Relaxed structures from a DFT study of P on N's site in free-standing monolayer ZrNCl (β)

They can include metastable forms and reference structures, such as a clean host or a free molecule. Learned potentials proposed many of the starting structures, and made any amorphous part.

A slab (Cl54N53PZr54, charge +2), relaxed in HSE06:
162
Lattice="16.2183 9.3637 0 -16.2183 9.3637 0 0 0 22" pbc="T T F"
Cl -0.139 2.163 7.546
Cl -1.827 5.247 7.741
Cl 12.563 11.444 7.741
Cl -12.572 11.467 7.693
Cl 1.804 17.639 7.692
Cl 5.406 5.115 7.824
Cl -5.45 5.228 7.782
Cl 1.809 5.219 7.753
Cl -9.067 5.259 7.843
Cl -7.286 8.344 7.843
Cl 3.609 8.32 7.792
Cl 7.18 8.285 7.797
Cl 10.778 8.297 7.774
Cl -3.626 8.358 7.783
Cl 0.005 8.366 7.774
Cl -5.438 11.45 7.814
Cl 8.97 11.446 7.783
Cl -1.783 11.487 7.797
Cl 1.823 11.495 7.816
Cl 5.386 11.469 7.814
Cl -7.242 14.522 7.816
Cl -3.598 14.563 7.792
Cl 0.075 14.61 7.824
Cl -1.813 17.673 7.752
Cl -9.075 11.395 7.882
Cl 3.615 14.647 7.882
Cl -10.962 8.409 7.96
Zr 1.624 1.143 9.107
Zr -3.633 4.179 9.53
Zr -0.044 4.225 9.502
Zr -1.815 7.323 9.546
Zr 10.771 10.395 9.546
Zr 14.34 10.411 9.502
Zr 3.6 4.151 9.552
Zr -5.415 7.296 9.584
Zr 1.804 7.304 9.551
Zr 5.401 7.269 9.583
Zr 8.988 7.256 9.577
Zr -7.219 10.406 9.621
Zr -3.605 10.423 9.578
Zr 0.012 10.436 9.577
Zr 3.603 10.414 9.588
Zr 7.191 10.396 9.578
Zr -9.03 13.479 9.633
Zr -5.415 13.521 9.588
Zr -1.792 13.537 9.583
Zr 5.399 13.534 9.621
Zr 8.995 13.527 9.583
Zr 1.832 13.565 9.633
Zr -3.621 16.635 9.551
Zr 0.008 16.656 9.552
Zr -12.62 7.348 9.749
Zr -9.017 7.287 9.668
Zr -10.872 10.377 9.749
N -0.017 0.051 9.925
N -1.814 3.128 9.949
N 1.75 3.11 9.925
N 3.597 6.214 10.016
N -3.608 6.254 10.003
N -0.009 6.277 9.984
N 8.987 9.343 10.019
N -5.409 9.372 10.044
N -1.795 9.394 10.019
N 1.804 9.377 10.025
N 5.394 9.352 10.037
N 12.58 9.354 9.984
N -3.6 12.502 10.037
N 7.2 12.483 10.044
N 10.8 12.483 10.003
N -5.417 15.598 10.025
N -1.78 15.627 10.016
N -7.22 6.249 10.062
N 7.188 6.195 10.053
N -10.839 6.265 10.137
N -9.044 9.376 10.137
N -12.963 9.564 10.092
N -10.852 12.383 10.132
N -7.226 12.48 10.073
N 0.031 12.526 10.053
N 3.599 12.502 10.074
N 1.871 15.692 10.131
P -13.852 10.078 11.522
N -3.598 4.159 11.68
N -0.017 4.188 11.651
N 3.593 4.153 11.717
N -5.388 7.28 11.731
N -1.804 7.301 11.7
N 1.801 7.288 11.703
N 5.392 7.271 11.732
N 8.991 7.262 11.727
N 12.609 7.281 11.703
N -3.592 10.418 11.731
N 0.008 10.431 11.727
N 3.601 10.409 11.741
N 7.202 10.387 11.73
N 10.796 10.397 11.7
N 14.385 10.405 11.65
N -5.412 13.525 11.741
N -1.799 13.544 11.732
N 9.022 13.511 11.731
N 0.002 16.661 11.717
N -8.982 7.267 11.821
N -7.179 10.405 11.772
N -9.06 13.477 11.782
N 5.42 13.499 11.772
N 1.819 13.593 11.782
N -12.49 7.403 11.956
N -10.854 10.237 11.956
Zr -1.818 3.13 12.094
Zr 1.804 3.232 12.08
Zr -0.013 6.27 12.141
Zr 16.123 9.307 12.08
Zr 12.583 9.361 12.141
Zr -7.163 6.216 12.211
Zr -3.589 6.244 12.154
Zr 7.19 6.224 12.196
Zr 10.803 6.242 12.177
Zr 3.593 6.257 12.171
Zr 8.999 9.345 12.172
Zr -5.366 9.363 12.197
Zr -1.791 9.383 12.172
Zr 1.798 9.372 12.178
Zr 5.399 9.356 12.189
Zr -7.2 12.488 12.222
Zr -3.601 12.495 12.189
Zr 0.007 12.51 12.196
Zr 3.606 12.477 12.222
Zr 7.229 12.451 12.197
Zr 10.819 12.472 12.154
Zr -1.82 15.609 12.171
Zr -8.913 9.34 12.264
Zr -10.837 12.438 12.277
Zr 5.475 15.534 12.264
Zr 1.83 15.652 12.277
Zr -12.21 9.131 13.126
Cl 0.224 1.952 13.777
Cl -3.558 2.076 13.922
Cl -1.775 5.165 13.922
Cl 1.77 5.187 13.933
Cl 14.414 8.359 13.932
Cl -5.361 5.176 13.959
Cl 5.359 5.184 13.983
Cl 8.999 5.2 13.98
Cl -7.113 8.311 14.012
Cl -3.57 8.317 13.962
Cl 0.001 8.32 13.951
Cl 3.586 8.309 13.966
Cl 7.196 8.303 13.969
Cl 10.815 8.324 13.951
Cl -8.98 11.43 14.036
Cl 5.411 11.417 13.988
Cl 9.033 11.418 13.962
Cl -5.38 11.454 13.988
Cl -1.791 11.465 13.969
Cl 1.798 11.455 13.98
Cl 3.632 14.546 14.036
Cl 7.267 14.489 14.012
Cl -3.601 14.589 13.966
Cl -0.008 14.616 13.983
Cl 3.658 2.132 14.241
Cl 1.785 17.617 14.239
Cl -10.428 8.097 14.454

A slab (Cl54N53PZr54, charge +1, net moment 1 μB), relaxed in HSE06:
162
Lattice="16.2183 9.3637 0 -16.2183 9.3637 0 0 0 22" pbc="T T F"
Cl -0.15 2.17 7.585
Cl 3.655 2.109 7.691
Cl 1.806 17.63 7.69
Cl 5.404 5.127 7.831
Cl -9.046 5.239 7.843
Cl -5.445 5.225 7.792
Cl 1.807 5.244 7.755
Cl -1.832 5.254 7.753
Cl -7.258 8.336 7.842
Cl 3.61 8.325 7.801
Cl 7.18 8.287 7.806
Cl 10.772 8.296 7.783
Cl -3.62 8.359 7.793
Cl 0.004 8.371 7.783
Cl -5.429 11.45 7.82
Cl 8.971 11.441 7.793
Cl 12.554 11.446 7.753
Cl -1.785 11.486 7.806
Cl 1.822 11.491 7.821
Cl 5.39 11.462 7.82
Cl -7.239 14.525 7.821
Cl -3.603 14.559 7.8
Cl 0.064 14.604 7.831
Cl -1.837 17.663 7.754
Cl -10.893 8.37 7.927
Cl -9.056 11.395 7.872
Cl 3.625 14.629 7.873
Zr 1.658 1.123 9.126
Zr -0.041 4.209 9.522
Zr 14.355 10.416 9.522
Zr 3.586 4.145 9.574
Zr -3.631 4.178 9.553
Zr -5.408 7.294 9.599
Zr -1.809 7.318 9.565
Zr 1.801 7.299 9.568
Zr 5.396 7.265 9.599
Zr 8.988 7.255 9.592
Zr 12.6 7.276 9.567
Zr -7.211 10.404 9.629
Zr -3.6 10.424 9.595
Zr 0.013 10.437 9.593
Zr 3.602 10.414 9.603
Zr 7.192 10.391 9.595
Zr 10.778 10.393 9.565
Zr -9.036 13.478 9.64
Zr -5.415 13.522 9.603
Zr -1.791 13.542 9.599
Zr 5.405 13.528 9.629
Zr 8.999 13.522 9.599
Zr 1.83 13.571 9.64
Zr 0.005 16.67 9.574
Zr -12.6 7.342 9.721
Zr -9.004 7.28 9.669
Zr -10.855 10.363 9.721
N -0.042 0.043 9.916
N 1.744 3.136 9.918
N -1.832 3.139 9.968
N 3.594 6.218 10.029
N -3.606 6.259 10.019
N -0.008 6.278 9.999
N 8.988 9.34 10.032
N -1.793 9.395 10.033
N 1.804 9.379 10.037
N 5.393 9.35 10.049
N 12.579 9.352 9.998
N -3.599 12.503 10.049
N 10.797 12.479 10.019
N -5.418 15.597 10.037
N -1.786 15.627 10.029
N -7.209 6.243 10.072
N 7.188 6.196 10.06
N -10.816 6.251 10.132
N -9.019 9.363 10.131
N -5.4 9.372 10.055
N -12.846 9.499 10.056
N -10.854 12.383 10.12
N -7.225 12.48 10.078
N 0.03 12.526 10.06
N 3.6 12.502 10.079
N 7.204 12.476 10.056
N 1.87 15.693 10.119
P -13.907 10.109 11.456
N 3.588 4.15 11.734
N -3.611 4.166 11.703
N -0.025 4.186 11.667
N -5.389 7.284 11.748
N -1.803 7.303 11.717
N 1.799 7.289 11.72
N 5.392 7.268 11.746
N 8.99 7.26 11.741
N 12.607 7.283 11.72
N -3.588 10.42 11.746
N 0.01 10.433 11.742
N 7.202 10.383 11.746
N 10.795 10.395 11.717
N 14.384 10.414 11.666
N -1.796 13.546 11.746
N 9.018 13.51 11.748
N 0.002 16.666 11.733
N -8.978 7.264 11.827
N -7.173 10.407 11.78
N 3.602 10.41 11.755
N -9.061 13.478 11.784
N -5.412 13.525 11.754
N 5.421 13.493 11.78
N 1.817 13.593 11.784
N -12.491 7.361 11.935
N -10.818 10.258 11.935
Zr -1.815 3.13 12.118
Zr 1.779 3.181 12.111
Zr 16.156 9.354 12.11
Zr -7.164 6.217 12.221
Zr -3.589 6.244 12.17
Zr 3.586 6.24 12.181
Zr 7.186 6.219 12.203
Zr 10.806 6.243 12.188
Zr -0.011 6.26 12.152
Zr 9.002 9.342 12.184
Zr -5.365 9.366 12.208
Zr -1.787 9.382 12.184
Zr 1.799 9.369 12.188
Zr 5.397 9.35 12.199
Zr 12.595 9.365 12.151
Zr 7.227 12.448 12.208
Zr -7.206 12.488 12.226
Zr -3.597 12.5 12.199
Zr 0.01 12.516 12.203
Zr 3.602 12.481 12.226
Zr 10.818 12.471 12.17
Zr -1.809 15.623 12.18
Zr -8.91 9.341 12.264
Zr -10.853 12.435 12.259
Zr 5.476 15.531 12.264
Zr 1.824 15.666 12.259
Zr -12.239 9.147 12.983
Cl 0.064 2.043 13.874
Cl -3.585 2.078 13.943
Cl -1.79 5.186 13.944
Cl 1.766 5.181 13.948
Cl 14.416 8.363 13.947
Cl -5.374 5.184 13.982
Cl 5.362 5.179 13.994
Cl 8.997 5.197 13.993
Cl -7.121 8.314 14.027
Cl -3.572 8.325 13.982
Cl 0.002 8.324 13.969
Cl 3.586 8.309 13.982
Cl 7.196 8.3 13.986
Cl 10.812 8.321 13.968
Cl -8.978 11.432 14.044
Cl 5.41 11.416 14.003
Cl 9.026 11.416 13.982
Cl -5.38 11.455 14.002
Cl -1.788 11.466 13.986
Cl 1.799 11.458 13.994
Cl 3.631 14.544 14.044
Cl 7.26 14.494 14.027
Cl -3.602 14.588 13.982
Cl -0.001 14.614 13.994
Cl 3.618 2.118 14.206
Cl 1.774 17.656 14.204
Cl -10.484 8.134 14.415

A slab (Cl54N53PZr54, charge -1, net moment 1 μB), relaxed in r2SCAN+rVV10:
162
Lattice="16.2167 9.3627 0 -16.2167 9.3627 0 0 0 22" pbc="T T F"
Cl -3.564 2.072 7.823
Cl -9.002 5.205 7.788
Cl -5.381 5.188 7.789
Cl -1.774 5.172 7.824
Cl 1.804 5.182 7.844
Cl 5.384 5.173 7.821
Cl -10.827 8.332 7.844
Cl -7.207 8.315 7.789
Cl -3.592 8.31 7.778
Cl 0.008 8.325 7.785
Cl 3.599 8.326 7.787
Cl 7.199 8.31 7.777
Cl 10.813 8.314 7.784
Cl -9.045 11.435 7.824
Cl -5.419 11.439 7.776
Cl 9.027 11.44 7.777
Cl -1.795 11.457 7.778
Cl 1.804 11.469 7.792
Cl 5.402 11.458 7.775
Cl -7.228 14.55 7.792
Cl -3.608 14.567 7.787
Cl 0.014 14.598 7.821
Cl 3.593 14.6 7.825
Cl -1.784 17.692 7.844
Cl 0.028 2.065 7.889
Cl -14.413 8.35 7.891
Cl -12.636 11.427 7.892
Zr -3.583 4.149 9.634
Zr 7.187 4.149 9.634
Zr -7.188 4.156 9.597
Zr -8.994 7.273 9.621
Zr -5.39 7.268 9.597
Zr -1.796 7.293 9.602
Zr 1.802 7.301 9.619
Zr 5.407 7.29 9.602
Zr 9 7.272 9.596
Zr 12.597 7.272 9.618
Zr -7.196 10.397 9.603
Zr -3.604 10.403 9.585
Zr 0.005 10.416 9.597
Zr 3.605 10.42 9.597
Zr 7.207 10.404 9.585
Zr 10.805 10.393 9.601
Zr -5.419 13.515 9.597
Zr -1.808 13.52 9.602
Zr 1.802 13.547 9.635
Zr 5.418 13.517 9.603
Zr 1.8 1.041 9.69
Zr 0.006 4.172 9.679
Zr 3.606 4.177 9.678
Zr -12.596 7.279 9.679
Zr -10.799 10.39 9.68
Zr 14.408 10.394 9.678
Zr -0.011 16.636 9.678
N -7.189 6.232 10.048
N -5.393 9.346 10.038
N -1.8 9.38 10.038
N 1.807 9.385 10.048
N 5.403 9.374 10.038
N 8.996 9.353 10.037
N -3.613 12.479 10.038
N 7.229 12.48 10.038
N -5.423 15.589 10.048
N -1.783 3.111 10.122
N -3.584 6.233 10.057
N 7.202 6.234 10.057
N 0 6.27 10.074
N 3.604 6.28 10.074
N -8.973 9.348 10.075
N 12.589 9.348 10.073
N -10.83 12.468 10.124
N -7.223 12.48 10.058
N 0.003 12.493 10.057
N 3.6 12.501 10.058
N 10.828 12.471 10.057
N -1.833 15.587 10.074
N 1.807 15.628 10.124
N 5.435 15.581 10.075
N 1.812 3.162 10.175
N -12.585 9.347 10.175
N -0.033 18.698 10.175
N -3.602 4.161 11.802
N -0.051 4.263 11.848
N 3.651 4.256 11.849
N -8.968 7.259 11.791
N -5.394 7.283 11.766
N -1.824 7.314 11.771
N 1.81 7.317 11.79
N 5.43 7.324 11.771
N 8.998 7.276 11.766
N -7.167 10.398 11.772
N -3.597 10.401 11.755
N -0.002 10.416 11.766
N 3.603 10.409 11.766
N 7.214 10.4 11.755
N 10.77 10.407 11.77
N 14.301 10.395 11.846
N -8.995 13.526 11.802
N -5.412 13.521 11.766
N -1.824 13.482 11.771
N 1.808 13.513 11.802
N 5.429 13.492 11.771
N 9.015 13.512 11.765
N 3.655 16.545 11.849
N -3.629 16.623 11.789
N -0.06 16.558 11.849
N -10.702 10.408 11.85
Zr -7.178 6.225 12.221
Zr -3.605 6.246 12.23
Zr 7.209 6.248 12.23
Zr 10.79 6.23 12.221
Zr -0.028 6.326 12.247
Zr 3.639 6.325 12.248
Zr -8.924 9.345 12.247
Zr 12.525 9.345 12.247
Zr -5.38 9.356 12.214
Zr -1.803 9.383 12.214
Zr 1.801 9.388 12.221
Zr 5.413 9.389 12.214
Zr 8.991 9.353 12.214
P -14.406 10.399 12.22
Zr -7.197 12.479 12.23
Zr -3.622 12.466 12.214
Zr -0.003 12.48 12.23
Zr 3.613 12.477 12.23
Zr 7.226 12.466 12.214
Zr 10.808 12.483 12.23
Zr -1.856 15.534 12.248
Zr 5.464 15.54 12.247
Zr -1.816 3.129 12.3
Zr 5.43 3.136 12.301
Zr 1.8 15.578 12.301
Zr 1.804 3.436 12.369
Zr -12.328 9.197 12.372
Zr 15.946 9.207 12.368
Cl -5.414 5.207 14.045
Cl -7.155 8.312 14.048
Cl -3.606 8.34 14.036
Cl 7.215 8.342 14.036
Cl 3.623 8.37 14.048
Cl -5.385 11.437 14.038
Cl -1.815 11.428 14.036
Cl 1.804 11.429 14.043
Cl 5.422 11.429 14.038
Cl 8.993 11.437 14.035
Cl -3.635 14.525 14.049
Cl 7.243 14.524 14.048
Cl -7.193 14.571 14.043
Cl -1.853 5.281 14.071
Cl 5.461 5.283 14.074
Cl 1.804 5.36 14.143
Cl -10.667 8.24 14.149
Cl 10.763 8.312 14.051
Cl -0.015 8.37 14.051
Cl -8.911 11.449 14.072
Cl 12.518 11.447 14.07
Cl -0.043 14.478 14.074
Cl 3.649 14.476 14.071
Cl -1.938 17.604 14.141
Cl -0.24 2.214 14.225
Cl 3.846 2.222 14.224
Cl 1.809 17.405 14.224

A slab (Cl54N53PZr54, charge -2), relaxed in r2SCAN+rVV10:
162
Lattice="16.2167 9.3627 0 -16.2167 9.3627 0 0 0 22" pbc="T T F"
Cl -3.564 2.071 7.809
Cl -9.004 5.206 7.775
Cl -5.382 5.188 7.772
Cl -1.774 5.172 7.809
Cl 1.805 5.18 7.833
Cl 5.384 5.172 7.806
Cl -10.83 8.333 7.836
Cl -7.209 8.316 7.775
Cl -3.593 8.311 7.762
Cl 0.009 8.325 7.768
Cl 3.599 8.325 7.774
Cl 7.198 8.31 7.763
Cl 10.814 8.314 7.768
Cl -9.047 11.434 7.814
Cl -5.42 11.441 7.759
Cl 9.026 11.44 7.762
Cl -1.796 11.458 7.763
Cl 1.804 11.469 7.778
Cl 5.401 11.458 7.759
Cl -7.227 14.55 7.778
Cl -3.607 14.568 7.774
Cl 0.014 14.599 7.806
Cl 3.592 14.602 7.814
Cl -1.782 17.692 7.833
Cl 0.032 2.061 7.881
Cl -14.414 8.354 7.888
Cl -12.639 11.426 7.888
Zr -7.185 4.157 9.594
Zr -3.585 4.151 9.631
Zr 7.184 4.15 9.634
Zr -8.998 7.276 9.621
Zr -5.391 7.266 9.594
Zr -1.795 7.295 9.599
Zr 1.801 7.302 9.617
Zr 5.406 7.288 9.601
Zr 9.002 7.273 9.595
Zr 12.596 7.274 9.617
Zr -7.193 10.399 9.602
Zr -3.607 10.405 9.582
Zr 0.005 10.415 9.595
Zr 3.606 10.422 9.596
Zr 7.205 10.405 9.582
Zr 10.804 10.391 9.598
Zr -5.42 13.513 9.596
Zr -1.806 13.521 9.601
Zr 5.417 13.514 9.603
Zr 1.8 13.55 9.634
Zr 1.796 1.044 9.711
Zr 0.005 4.169 9.678
Zr 3.611 4.178 9.679
Zr -12.594 7.281 9.683
Zr -10.801 10.388 9.683
Zr 14.41 10.395 9.678
Zr -0.011 16.631 9.68
N -7.193 6.233 10.037
N -3.58 6.236 10.046
N 7.205 6.238 10.048
N -5.392 9.341 10.028
N -1.804 9.384 10.027
N 1.811 9.388 10.039
N 5.404 9.369 10.028
N 8.99 9.354 10.027
N -7.228 12.482 10.049
N -3.61 12.483 10.028
N 0.003 12.488 10.048
N 3.595 12.503 10.049
N 7.233 12.483 10.028
N 10.829 12.466 10.046
N -5.422 15.585 10.039
N -1.789 3.114 10.111
N -0.001 6.266 10.064
N 3.601 6.282 10.066
N -8.968 9.352 10.067
N 12.591 9.352 10.064
N -10.828 12.464 10.118
N -1.838 15.587 10.066
N 1.811 15.63 10.118
N 5.436 15.574 10.067
N 1.817 3.168 10.171
N -12.594 9.352 10.172
N -0.033 18.689 10.171
N -3.599 4.159 11.799
N -0.055 4.271 11.844
N -8.959 7.253 11.789
N -5.392 7.289 11.762
N -1.83 7.314 11.767
N 1.814 7.313 11.787
N 5.432 7.329 11.769
N 8.993 7.275 11.763
N -7.171 10.395 11.769
N -3.593 10.399 11.752
N -0.001 10.421 11.763
N 3.598 10.407 11.764
N 7.217 10.396 11.752
N 10.77 10.412 11.767
N 14.291 10.398 11.844
N -8.99 13.524 11.801
N -5.412 13.527 11.764
N -1.83 13.478 11.769
N 1.812 13.507 11.801
N 5.431 13.496 11.769
N 9.01 13.509 11.762
N -3.625 16.619 11.787
N 3.647 4.256 11.85
N -10.699 10.42 11.851
N 3.645 16.54 11.851
N -0.06 16.561 11.85
Zr -5.409 3.123 12.219
Zr -7.174 6.223 12.21
Zr -3.607 6.244 12.22
Zr 7.207 6.246 12.221
Zr 10.789 6.233 12.212
Zr -0.029 6.329 12.237
Zr 3.641 6.324 12.24
Zr -8.929 9.342 12.237
Zr 12.523 9.344 12.237
Zr -5.381 9.359 12.204
Zr -1.801 9.382 12.204
Zr 1.799 9.387 12.212
Zr 5.412 9.392 12.205
Zr 8.993 9.353 12.204
P -14.401 10.394 12.249
Zr -7.195 12.477 12.222
Zr -3.625 12.464 12.204
Zr -0.004 12.483 12.221
Zr 3.616 12.477 12.222
Zr 7.224 12.464 12.204
Zr -1.855 15.532 12.24
Zr 5.464 15.545 12.237
Zr -1.812 3.127 12.293
Zr 5.43 3.14 12.297
Zr 1.798 15.575 12.297
Zr 1.8 3.432 12.355
Zr -12.318 9.192 12.364
Zr 15.945 9.209 12.355
Cl -5.414 5.207 14.049
Cl -7.154 8.313 14.048
Cl -3.607 8.341 14.037
Cl 7.216 8.343 14.038
Cl -5.384 11.437 14.042
Cl -1.816 11.427 14.038
Cl 1.803 11.427 14.046
Cl 5.422 11.428 14.042
Cl 8.992 11.437 14.037
Cl 7.243 14.523 14.048
Cl -7.192 14.571 14.046
Cl -1.856 5.286 14.073
Cl 5.462 5.287 14.08
Cl 1.803 5.357 14.142
Cl 14.281 8.244 14.141
Cl 10.764 8.312 14.055
Cl -0.015 8.37 14.055
Cl 3.622 8.37 14.051
Cl -8.904 11.449 14.074
Cl 12.512 11.448 14.072
Cl -3.635 14.525 14.051
Cl -0.046 14.473 14.079
Cl 3.653 14.47 14.074
Cl -0.252 2.224 14.24
Cl -10.664 8.238 14.154
Cl -12.348 11.58 14.241
Cl 1.817 17.388 14.241

A slab (Cl54N53PZr54, charge +2), relaxed in HSE06:
162
Lattice="16.2183 9.3637 0 -16.2183 9.3637 0 0 0 22" pbc="T T F"
Cl 3.747 2.164 7.546
Cl -0.042 2.104 7.692
Cl 5.433 5.248 7.741
Cl -8.957 11.445 7.74
Cl 1.801 17.638 7.692
Cl -1.8 5.116 7.824
Cl -5.371 5.16 7.815
Cl 1.796 5.22 7.752
Cl 9.056 5.229 7.782
Cl -10.8 8.31 7.752
Cl -7.172 8.299 7.773
Cl -3.575 8.287 7.797
Cl -0.004 8.321 7.791
Cl 10.892 8.345 7.843
Cl 3.601 8.367 7.773
Cl 7.232 8.358 7.783
Cl -5.364 11.448 7.783
Cl -1.78 11.471 7.813
Cl 1.783 11.496 7.815
Cl 5.389 11.488 7.797
Cl 9.044 11.451 7.813
Cl -3.545 14.624 7.843
Cl 3.53 14.61 7.824
Cl 7.204 14.564 7.791
Cl 12.681 11.395 7.882
Cl -0.009 14.649 7.882
Cl 14.566 8.41 7.958
Zr 1.981 1.144 9.106
Zr 3.649 4.225 9.502
Zr 7.239 4.18 9.53
Zr 5.42 7.323 9.545
Zr -10.734 10.412 9.502
Zr -7.166 10.396 9.545
Zr -3.583 4.117 9.633
Zr -7.197 4.159 9.588
Zr 0.006 4.151 9.552
Zr -12.62 7.293 9.552
Zr -8.992 7.272 9.551
Zr -5.383 7.258 9.576
Zr -1.795 7.27 9.582
Zr 1.802 7.304 9.551
Zr 9.021 7.297 9.583
Zr -3.585 10.397 9.578
Zr 0.003 10.415 9.588
Zr 3.594 10.437 9.576
Zr 7.211 10.424 9.578
Zr 10.825 10.407 9.621
Zr -5.389 13.528 9.583
Zr -1.793 13.535 9.621
Zr 5.398 13.538 9.582
Zr 1.774 13.566 9.633
Zr -1.74 1.014 9.748
Zr 12.623 7.288 9.667
Zr 0.008 16.713 9.748
N 1.856 3.111 9.925
N 5.42 3.129 9.949
N -12.596 9.415 9.925
N -7.195 6.235 10.025
N 0.009 6.214 10.015
N -10.832 6.264 10.015
N 3.615 6.278 9.984
N 7.214 6.255 10.003
N -5.381 9.344 10.019
N -8.974 9.356 9.984
N -1.788 9.353 10.036
N 1.802 9.378 10.025
N 5.401 9.395 10.019
N 9.015 9.373 10.044
N -7.194 12.484 10.003
N -3.594 12.484 10.044
N 7.206 12.503 10.036
N 0.35 0.202 10.089
N -1.761 3.02 10.132
N -5.387 3.118 10.073
N -3.583 6.196 10.052
N 10.826 6.251 10.062
N 12.65 9.377 10.137
N 0.007 12.503 10.073
N 3.575 12.527 10.052
N -1.772 15.631 10.137
N 1.735 15.693 10.132
P 1.238 0.715 11.519
N -7.201 4.163 11.741
N 0.012 4.154 11.717
N 3.622 4.189 11.65
N 7.204 4.16 11.679
N -12.615 7.297 11.717
N -9.003 7.282 11.703
N -5.385 7.264 11.727
N -1.786 7.272 11.731
N 1.805 7.289 11.703
N 5.409 7.301 11.7
N 8.994 7.281 11.731
N -10.78 10.406 11.65
N -7.19 10.398 11.7
N -3.597 10.388 11.73
N 0.004 10.41 11.741
N 3.598 10.432 11.727
N 7.198 10.419 11.73
N -5.416 13.513 11.731
N 5.405 13.544 11.731
N -3.552 4.115 11.782
N 12.588 7.268 11.82
N 10.785 10.406 11.772
N -1.814 13.501 11.772
N 1.787 13.594 11.782
N 14.461 10.238 11.957
N -0.122 16.769 11.957
Zr 5.423 3.131 12.093
Zr 1.802 3.233 12.08
Zr 3.619 6.271 12.141
Zr -12.518 9.308 12.08
Zr -8.978 9.362 12.141
Zr -5.412 3.125 12.222
Zr -10.792 6.246 12.171
Zr -7.197 6.243 12.177
Zr -3.585 6.225 12.196
Zr 7.195 6.244 12.154
Zr 10.769 6.218 12.211
Zr 0.013 6.258 12.171
Zr -5.394 9.346 12.172
Zr -1.793 9.357 12.188
Zr 1.808 9.373 12.177
Zr 5.397 9.383 12.172
Zr 8.972 9.364 12.196
Zr -7.213 12.473 12.154
Zr -3.623 12.452 12.197
Zr 0 12.478 12.222
Zr 3.599 12.511 12.196
Zr 7.206 12.496 12.188
Zr -1.776 3.076 12.278
Zr 12.52 9.341 12.264
Zr -1.869 15.536 12.264
Zr 1.776 15.652 12.277
Zr 15.818 9.133 13.127
Cl 3.384 1.954 13.777
Cl 1.835 5.188 13.932
Cl 5.381 5.166 13.922
Cl -10.808 8.359 13.932
Cl -9.054 11.441 13.922
Cl -9.012 5.226 13.965
Cl -5.394 5.202 13.98
Cl -1.753 5.186 13.983
Cl 8.967 5.177 13.959
Cl -7.21 8.325 13.95
Cl -3.591 8.305 13.969
Cl 0.02 8.31 13.965
Cl 3.605 8.321 13.95
Cl 7.176 8.318 13.962
Cl 10.718 8.312 14.011
Cl -5.427 11.419 13.962
Cl -1.805 11.418 13.987
Cl 12.585 11.432 14.036
Cl 1.808 11.456 13.98
Cl 5.397 11.465 13.969
Cl 8.986 11.455 13.987
Cl -3.661 14.49 14.012
Cl -0.026 14.547 14.036
Cl 3.614 14.616 13.983
Cl -0.048 2.135 14.24
Cl 1.824 17.619 14.24
Cl 14.032 8.102 14.454
